Relaxed structures from a DFT study of N2 adsorbed on Rh(111) precovered with 1.9 (EtCp) per nm²

They can include metastable forms and reference structures, such as a clean host or a free molecule. Learned potentials proposed many of the starting structures, and made any amorphous part.

A slab (C21H27N2Rh100), relaxed in rev-vdW-DF2 with the first 50 atoms held:
150
Lattice="13.4753 0 0 -6.7377 11.67 0 0 0 25" pbc="T T F"
Rh 0 1.556 6
Rh 2.695 1.556 6
Rh 5.39 1.556 6
Rh 8.085 1.556 6
Rh 10.78 1.556 6
Rh -1.347 3.89 6
Rh 1.348 3.89 6
Rh 4.043 3.89 6
Rh 6.738 3.89 6
Rh 9.433 3.89 6
Rh -2.695 6.224 6
Rh 0 6.224 6
Rh 2.695 6.224 6
Rh 5.39 6.224 6
Rh 8.085 6.224 6
Rh -4.043 8.558 6
Rh -1.347 8.558 6
Rh 1.348 8.558 6
Rh 4.043 8.558 6
Rh 6.738 8.558 6
Rh -5.39 10.892 6
Rh -2.695 10.892 6
Rh 0 10.892 6
Rh 2.695 10.892 6
Rh 5.39 10.892 6
Rh 1.348 0.778 8.2
Rh 4.043 0.778 8.2
Rh 6.738 0.778 8.2
Rh 9.433 0.778 8.2
Rh 12.128 0.778 8.2
Rh 0 3.112 8.2
Rh 2.695 3.112 8.2
Rh 5.39 3.112 8.2
Rh 8.085 3.112 8.2
Rh 10.78 3.112 8.2
Rh -1.347 5.446 8.2
Rh 1.348 5.446 8.2
Rh 4.043 5.446 8.2
Rh 6.738 5.446 8.2
Rh 9.433 5.446 8.2
Rh -2.695 7.78 8.2
Rh 0 7.78 8.2
Rh 2.695 7.78 8.2
Rh 5.39 7.78 8.2
Rh 8.085 7.78 8.2
Rh -4.043 10.114 8.2
Rh -1.347 10.114 8.2
Rh 1.348 10.114 8.2
Rh 4.043 10.114 8.2
Rh 6.738 10.114 8.2
Rh 8.087 0.007 10.347
Rh -1.338 2.333 10.363
Rh 1.342 2.331 10.365
Rh 4.033 2.331 10.352
Rh 9.437 2.343 10.365
Rh 6.735 2.355 10.377
Rh -0.002 4.687 10.383
Rh 2.695 4.676 10.367
Rh 5.401 4.664 10.366
Rh 8.082 4.671 10.373
Rh 10.773 4.663 10.361
Rh -1.341 6.99 10.37
Rh 1.347 7 10.373
Rh 4.044 6.998 10.372
Rh 6.747 7.005 10.375
Rh 9.424 7.003 10.373
Rh -2.691 9.335 10.37
Rh 0.012 9.325 10.361
Rh 2.688 9.329 10.361
Rh 5.386 9.345 10.378
Rh -5.392 9.351 10.366
Rh -6.736 11.667 10.376
Rh -4.036 11.654 10.401
Rh -1.352 11.665 10.372
Rh 4.062 11.66 10.376
Rh 8.076 1.534 12.505
Rh 2.714 1.585 12.512
Rh 5.38 1.565 12.52
Rh 10.758 1.571 12.506
Rh -1.364 3.887 12.518
Rh 1.345 3.868 12.511
Rh 4.037 3.882 12.516
Rh -2.686 6.228 12.503
Rh 5.364 6.229 12.507
Rh -4.045 8.55 12.504
Rh -1.356 8.547 12.492
Rh 4.05 8.569 12.506
Rh 6.73 8.55 12.504
Rh 0.024 10.907 12.499
Rh 2.681 10.898 12.509
Rh -0.016 1.571 12.602
Rh 9.429 3.881 12.606
Rh 2.694 6.201 12.608
Rh 6.727 3.876 12.745
Rh 8.087 6.243 12.684
Rh 1.357 8.573 12.668
Rh -5.398 10.894 12.672
Rh -2.671 10.878 12.702
Rh -0.012 6.211 12.758
Rh 5.36 10.9 12.756
C -0.021 0.988 14.63
C 8.932 4.209 14.635
C 2.178 6.499 14.635
N -2.531 10.682 14.589
C 1.182 0.137 14.667
C 8.782 5.68 14.673
C 7.382 6.006 14.716
C -0.1 7.146 14.749
C 2.098 7.972 14.659
C 0.718 8.373 14.71
C -5.957 10.428 14.721
C 12.284 0.078 14.775
C 7.56 3.644 14.77
C 6.624 4.74 14.754
C 0.779 6.001 14.781
C 6.042 10.394 14.766
H 7.845 1.515 14.898
H 5.321 1.865 14.917
H -1.444 4.155 14.87
H 2.784 10.866 14.882
H 2.14 0.518 15.023
H 10.636 1.444 14.971
H 9.576 6.339 15.034
H 2.929 8.59 15
H 1.057 3.897 15.087
H 6.971 6.939 15.109
H 0.359 9.324 15.11
H -5.342 9.619 15.121
H -0.021 1.926 15.195
H 9.74 3.744 15.214
H 5.612 4.684 15.16
H 2.972 5.997 15.203
H -1.113 7.151 15.156
H 5.502 9.539 15.178
C 11.071 0.581 15.523
C 7.373 2.332 15.491
C 0.531 4.743 15.577
N -2.46 10.522 15.701
C 5.941 1.952 15.834
C -0.928 4.389 15.825
C 3.245 11.233 15.822
H -1.473 5.219 16.301
H 9.181 0.012 16.427
H 5.907 0.984 16.352
H 7.971 2.393 16.424
H 3.64 10.366 16.374
H 11.446 1.004 16.477
H 5.464 2.705 16.482
H -1.018 3.511 16.482
H 1.042 4.883 16.551

A slab (C21H27N2Rh100), relaxed in rev-vdW-DF2 with the first 50 atoms held:
150
Lattice="13.4753 0 0 -6.7377 11.67 0 0 0 25" pbc="T T F"
Rh 0 1.556 6
Rh 2.695 1.556 6
Rh 5.39 1.556 6
Rh 8.085 1.556 6
Rh 10.78 1.556 6
Rh -1.347 3.89 6
Rh 1.348 3.89 6
Rh 4.043 3.89 6
Rh 6.738 3.89 6
Rh 9.433 3.89 6
Rh -2.695 6.224 6
Rh 0 6.224 6
Rh 2.695 6.224 6
Rh 5.39 6.224 6
Rh 8.085 6.224 6
Rh -4.043 8.558 6
Rh -1.347 8.558 6
Rh 1.348 8.558 6
Rh 4.043 8.558 6
Rh 6.738 8.558 6
Rh -5.39 10.892 6
Rh -2.695 10.892 6
Rh 0 10.892 6
Rh 2.695 10.892 6
Rh 5.39 10.892 6
Rh 1.348 0.778 8.2
Rh 4.043 0.778 8.2
Rh 6.738 0.778 8.2
Rh 9.433 0.778 8.2
Rh 12.128 0.778 8.2
Rh 0 3.112 8.2
Rh 2.695 3.112 8.2
Rh 5.39 3.112 8.2
Rh 8.085 3.112 8.2
Rh 10.78 3.112 8.2
Rh -1.347 5.446 8.2
Rh 1.348 5.446 8.2
Rh 4.043 5.446 8.2
Rh 6.738 5.446 8.2
Rh 9.433 5.446 8.2
Rh -2.695 7.78 8.2
Rh 0 7.78 8.2
Rh 2.695 7.78 8.2
Rh 5.39 7.78 8.2
Rh 8.085 7.78 8.2
Rh -4.043 10.114 8.2
Rh -1.347 10.114 8.2
Rh 1.348 10.114 8.2
Rh 4.043 10.114 8.2
Rh 6.738 10.114 8.2
Rh -5.393 9.343 10.348
Rh -0.007 0.016 10.384
Rh 2.707 0.004 10.393
Rh 8.093 0.003 10.37
Rh -1.337 2.325 10.37
Rh 1.348 2.333 10.375
Rh 4.035 2.33 10.36
Rh 9.434 2.342 10.363
Rh 6.732 2.35 10.386
Rh 0.015 4.659 10.372
Rh 2.689 4.669 10.374
Rh 5.396 4.657 10.373
Rh 8.082 4.668 10.375
Rh 10.78 4.658 10.369
Rh -1.35 6.997 10.35
Rh 1.353 7.01 10.358
Rh 4.051 7.015 10.385
Rh 6.747 6.992 10.361
Rh 9.421 6.997 10.368
Rh -2.694 9.343 10.37
Rh 0.008 9.337 10.357
Rh 2.698 9.336 10.372
Rh 5.379 9.331 10.374
Rh -1.352 11.667 10.381
Rh 4.029 11.665 10.372
Rh 8.086 1.548 12.507
Rh 5.383 1.566 12.522
Rh 10.775 1.567 12.512
Rh -1.366 3.903 12.507
Rh 4.061 3.897 12.507
Rh -2.668 6.244 12.505
Rh -0.008 6.242 12.514
Rh 2.69 6.215 12.502
Rh 5.382 6.234 12.502
Rh -1.34 8.537 12.508
Rh -4.056 8.557 12.509
Rh 6.743 8.56 12.508
Rh -5.41 10.857 12.508
Rh -0.009 10.901 12.498
Rh 5.396 10.898 12.506
Rh 2.69 1.563 12.598
Rh 9.443 3.885 12.601
Rh 1.336 8.546 12.601
Rh -0.011 1.548 12.73
Rh 1.352 3.914 12.686
Rh 8.095 6.245 12.681
Rh 4.042 8.549 12.738
Rh -2.689 10.875 12.712
Rh 2.686 10.91 12.692
Rh 6.738 3.881 12.764
C 2.183 1.86 14.64
C 8.975 4.222 14.633
C 1.823 8.842 14.639
N -2.643 10.727 14.605
C 0.804 1.31 14.749
C -0.119 2.419 14.738
C 2.049 3.33 14.681
C 0.653 3.678 14.718
C 8.819 5.693 14.67
C 7.418 6.012 14.725
C 1.955 10.312 14.681
C 3.352 10.658 14.729
C 7.607 3.652 14.782
C 6.666 4.742 14.772
C 3.2 8.293 14.755
C 4.124 9.398 14.753
H 7.938 1.54 14.939
H 5.41 1.829 14.889
H 2.854 3.972 15.043
H 2.805 6.204 15.021
H 9.613 6.357 15.017
H -5.607 10.863 15.005
H 1.147 10.953 15.038
H -1.13 2.366 15.15
H 0.253 4.614 15.112
H 7.014 6.948 15.116
H 3.743 11.593 15.135
H 2.99 1.39 15.21
H 9.797 3.761 15.197
H 5.661 4.68 15.193
H 1.003 8.359 15.184
H 5.132 9.34 15.17
H 4.495 6.668 15.278
H 6.213 11.404 15.311
C 0.532 0.01 15.46
C 7.43 2.345 15.515
C 3.456 6.988 15.461
N -2.622 10.623 15.725
C 5.998 1.938 15.825
H 5.965 0.974 16.352
H 8.002 2.429 16.461
H 5.489 2.686 16.453
C 0.847 0.102 16.961
C 3.193 7.09 16.971
H 1.91 0.324 17.132
H 2.15 7.374 17.177
H 0.249 0.893 17.438
H 3.846 7.846 17.431
H 3.385 6.126 17.464
H -6.119 10.819 17.462

A slab (C21H27N2Rh100), relaxed in rev-vdW-DF2 with the first 50 atoms held:
150
Lattice="13.4753 0 0 -6.7377 11.67 0 0 0 25" pbc="T T F"
Rh 0 1.556 6
Rh 2.695 1.556 6
Rh 5.39 1.556 6
Rh 8.085 1.556 6
Rh 10.78 1.556 6
Rh -1.347 3.89 6
Rh 1.348 3.89 6
Rh 4.043 3.89 6
Rh 6.738 3.89 6
Rh 9.433 3.89 6
Rh -2.695 6.224 6
Rh 0 6.224 6
Rh 2.695 6.224 6
Rh 5.39 6.224 6
Rh 8.085 6.224 6
Rh -4.043 8.558 6
Rh -1.347 8.558 6
Rh 1.348 8.558 6
Rh 4.043 8.558 6
Rh 6.738 8.558 6
Rh -5.39 10.892 6
Rh -2.695 10.892 6
Rh 0 10.892 6
Rh 2.695 10.892 6
Rh 5.39 10.892 6
Rh 1.348 0.778 8.2
Rh 4.043 0.778 8.2
Rh 6.738 0.778 8.2
Rh 9.433 0.778 8.2
Rh 12.128 0.778 8.2
Rh 0 3.112 8.2
Rh 2.695 3.112 8.2
Rh 5.39 3.112 8.2
Rh 8.085 3.112 8.2
Rh 10.78 3.112 8.2
Rh -1.347 5.446 8.2
Rh 1.348 5.446 8.2
Rh 4.043 5.446 8.2
Rh 6.738 5.446 8.2
Rh 9.433 5.446 8.2
Rh -2.695 7.78 8.2
Rh 0 7.78 8.2
Rh 2.695 7.78 8.2
Rh 5.39 7.78 8.2
Rh 8.085 7.78 8.2
Rh -4.043 10.114 8.2
Rh -1.347 10.114 8.2
Rh 1.348 10.114 8.2
Rh 4.043 10.114 8.2
Rh 6.738 10.114 8.2
Rh -1.352 6.996 10.349
Rh 0 0.009 10.37
Rh 2.712 0 10.399
Rh 8.092 0.003 10.361
Rh 10.776 -0.001 10.363
Rh -1.337 2.329 10.362
Rh 1.351 2.331 10.374
Rh 4.031 2.327 10.368
Rh 6.735 2.337 10.365
Rh 9.436 2.35 10.377
Rh 0.016 4.661 10.372
Rh 2.683 4.668 10.38
Rh 5.389 4.664 10.364
Rh 8.087 4.668 10.37
Rh 10.774 4.655 10.375
Rh 1.352 7.023 10.371
Rh 4.045 7.009 10.379
Rh 6.747 6.997 10.366
Rh 9.414 6.991 10.373
Rh -5.392 9.344 10.352
Rh -2.695 9.34 10.368
Rh 0.014 9.331 10.365
Rh 2.7 9.334 10.371
Rh 5.376 9.327 10.381
Rh -1.348 11.665 10.377
Rh 8.088 1.539 12.507
Rh 5.406 1.563 12.511
Rh 10.786 1.558 12.515
Rh -1.357 3.901 12.505
Rh 4.062 3.901 12.506
Rh -2.672 6.237 12.5
Rh -0.007 6.229 12.507
Rh 2.697 6.215 12.503
Rh 5.379 6.238 12.506
Rh -1.346 8.525 12.505
Rh -4.048 8.554 12.51
Rh 6.746 8.566 12.518
Rh -5.4 10.859 12.511
Rh 0.001 10.906 12.499
Rh 5.412 10.902 12.512
Rh -0.025 1.55 12.627
Rh 6.725 3.875 12.591
Rh 2.709 10.911 12.591
Rh 2.693 1.556 12.667
Rh 1.34 3.904 12.714
Rh 9.44 3.902 12.709
Rh 8.072 6.247 12.721
Rh 1.326 8.564 12.722
Rh 4.044 8.551 12.716
Rh -2.672 10.87 12.707
C 7.196 4.114 14.626
C 2.76 10.389 14.629
N -2.522 10.762 14.601
C 1.805 1.239 14.651
C 0.443 1.83 14.678
C 2.797 2.278 14.708
C 0.671 3.301 14.709
C 2.085 3.571 14.73
C 8.59 3.619 14.696
C 9.478 4.75 14.737
C 7.287 5.583 14.699
C 3.329 8.09 14.743
C 3.877 9.419 14.703
C 1.525 9.588 14.701
H 11.04 1.778 14.838
C 8.665 5.995 14.796
C 1.845 8.186 14.799
H 1.964 0.226 15.025
H 0.969 6.229 14.97
H 6.452 6.196 15.044
H -3.507 7.7 14.995
H -0.961 7.882 15.046
H 7.577 8.608 15.029
H 0.583 10.016 15.048
H 3.802 2.155 15.116
H 8.833 2.631 15.087
H -0.078 3.991 15.104
H 2.539 4.474 15.141
H 4.861 9.686 15.096
H 6.401 3.588 15.169
H 10.489 4.722 15.151
H 3.853 7.226 15.159
H 2.821 11.34 15.169
H 12.86 0.114 15.399
C 1.029 7.163 15.562
C 9.158 7.203 15.564
C -0.515 1.181 15.671
N -2.425 10.7 15.721
C 11.584 1.814 15.806
C -0.378 7.611 15.946
C 8.086 8.225 15.935
H 11.643 2.87 16.11
H -4.937 9.085 16.45
H -3.839 6.828 16.491
H -0.917 6.795 16.453
H 1.596 6.907 16.48
H 10.981 1.282 16.558
H 7.324 7.791 16.601
H -0.365 8.479 16.622
H -0.017 1.2 16.663

A slab (C21H27N2Rh100), relaxed in rev-vdW-DF2 with the first 50 atoms held:
150
Lattice="13.4753 0 0 -6.7377 11.67 0 0 0 25" pbc="T T F"
Rh 0 1.556 6
Rh 2.695 1.556 6
Rh 5.39 1.556 6
Rh 8.085 1.556 6
Rh 10.78 1.556 6
Rh -1.347 3.89 6
Rh 1.348 3.89 6
Rh 4.043 3.89 6
Rh 6.738 3.89 6
Rh 9.433 3.89 6
Rh -2.695 6.224 6
Rh 0 6.224 6
Rh 2.695 6.224 6
Rh 5.39 6.224 6
Rh 8.085 6.224 6
Rh -4.043 8.558 6
Rh -1.347 8.558 6
Rh 1.348 8.558 6
Rh 4.043 8.558 6
Rh 6.738 8.558 6
Rh -5.39 10.892 6
Rh -2.695 10.892 6
Rh 0 10.892 6
Rh 2.695 10.892 6
Rh 5.39 10.892 6
Rh 1.348 0.778 8.2
Rh 4.043 0.778 8.2
Rh 6.738 0.778 8.2
Rh 9.433 0.778 8.2
Rh 12.128 0.778 8.2
Rh 0 3.112 8.2
Rh 2.695 3.112 8.2
Rh 5.39 3.112 8.2
Rh 8.085 3.112 8.2
Rh 10.78 3.112 8.2
Rh -1.347 5.446 8.2
Rh 1.348 5.446 8.2
Rh 4.043 5.446 8.2
Rh 6.738 5.446 8.2
Rh 9.433 5.446 8.2
Rh -2.695 7.78 8.2
Rh 0 7.78 8.2
Rh 2.695 7.78 8.2
Rh 5.39 7.78 8.2
Rh 8.085 7.78 8.2
Rh -4.043 10.114 8.2
Rh -1.347 10.114 8.2
Rh 1.348 10.114 8.2
Rh 4.043 10.114 8.2
Rh 6.738 10.114 8.2
Rh 8.086 0.007 10.345
Rh -1.337 2.333 10.364
Rh 1.342 2.332 10.367
Rh 4.033 2.332 10.354
Rh 9.437 2.343 10.364
Rh 6.735 2.355 10.377
Rh -0.001 4.687 10.384
Rh 2.695 4.676 10.368
Rh 5.402 4.663 10.367
Rh 8.082 4.671 10.373
Rh 10.774 4.664 10.361
Rh -1.341 6.99 10.37
Rh 1.347 7 10.375
Rh 4.044 6.996 10.372
Rh 6.748 7.004 10.376
Rh 9.425 7.003 10.374
Rh -2.691 9.335 10.371
Rh 0.01 9.326 10.36
Rh 2.687 9.329 10.361
Rh 5.386 9.341 10.373
Rh -5.392 9.351 10.367
Rh -6.735 11.669 10.374
Rh -4.036 11.654 10.401
Rh -1.353 11.666 10.373
Rh 4.061 11.658 10.372
Rh 8.077 1.532 12.505
Rh 2.713 1.586 12.514
Rh 5.379 1.567 12.521
Rh 10.759 1.573 12.502
Rh -1.362 3.888 12.519
Rh 1.345 3.868 12.514
Rh 4.037 3.884 12.518
Rh -2.684 6.228 12.504
Rh 5.364 6.228 12.507
Rh -4.044 8.549 12.504
Rh -1.356 8.549 12.492
Rh 6.731 8.547 12.503
Rh 4.048 8.568 12.503
Rh 0.024 10.909 12.5
Rh 2.681 10.901 12.505
Rh -0.021 1.57 12.612
Rh 9.431 3.88 12.604
Rh 2.696 6.208 12.615
Rh 6.729 3.874 12.748
Rh 8.088 6.241 12.686
Rh 1.358 8.58 12.673
Rh -5.397 10.897 12.675
Rh -2.672 10.88 12.703
Rh 5.364 10.893 12.72
Rh -0.009 6.212 12.758
C -0.079 0.957 14.64
C 8.943 4.2 14.635
C 2.184 6.542 14.641
N -2.55 10.694 14.592
C 12.248 0.015 14.741
C 1.143 0.134 14.681
C 8.791 5.672 14.674
C 7.39 5.996 14.719
C -0.109 7.141 14.749
C 2.073 8.016 14.669
C 0.683 8.385 14.71
C 6.039 10.344 14.731
C -5.962 10.414 14.716
C 7.572 3.633 14.774
C 6.635 4.728 14.76
C 0.794 6.016 14.782
H 7.872 1.505 14.922
H 5.346 1.836 14.918
H -1.421 4.169 14.891
H 2.092 0.532 15.041
H 10.618 1.383 15.033
H 9.585 6.331 15.033
H 2.885 8.657 15.02
H 1.083 3.906 15.064
H 6.98 6.927 15.115
H 0.301 9.33 15.101
H 5.504 9.479 15.131
H -5.333 9.617 15.118
H -0.11 1.895 15.203
H 9.754 3.736 15.209
H 5.624 4.673 15.166
H 2.985 6.057 15.213
H -1.121 7.126 15.155
H 3.439 11.353 15.216
C 10.973 0.414 15.441
C 7.389 2.324 15.502
C 0.566 4.748 15.571
N -2.491 10.543 15.705
C 5.957 1.938 15.839
C -0.889 4.39 15.84
H -1.426 5.213 16.339
H 5.926 0.976 16.367
H 7.979 2.398 16.439
H 5.47 2.694 16.474
H -0.965 3.504 16.488
H 1.093 4.88 16.537
C 11.167 0.529 16.961
H 11.95 1.262 17.21
H 10.234 0.848 17.448
H 4.728 11.231 17.391
